## WTi3C4 in R-3m, no. 166
PBEsol results
volume: 10.0 Å³ per atom

## AlMg2NaS4 in I-42m, no. 121, (100)-plane biaxial strain: -1.2%
PBEsol results
volume: 22.2 Å³ per atom

## ordered Zn0.6Mg0.4S0.2Te0.8 in R3m, no. 160
r2SCAN results
hole effective mass (harmonic mean over directions): 0.352 mₑ

## Ti3V in Cmcm
WC results
remark: doubtful: it includes the strain energy of another functional's geometry
formation energy per atom: 0.06 eV per atom